DFT results

[HISS] interstitial O near the SiO2/4H-SiC interfaces on both polar faces, SiO2/4H-SiC interface 1 (Si face, (0001)), 7.2 Å into the 4H-SiC, bonded to 1 C and 2 Si for q = +2, to 4 Si for q = -2 (remark: one site in one model; the same calculation in HSE06 missed its lab check): disproportionation energy U_eff for 2 D^q → D^(q+1) + D^(q−1), q = -1 = -3.52 eV